1. L21 Fe2TiAl: DFT-r2SCAN magnetic moment per atom 0.3 μB per atom; vs measured: Fe2TiAl (phase not stated): saturation moment per atom = 0.0275 μB (4.2 K)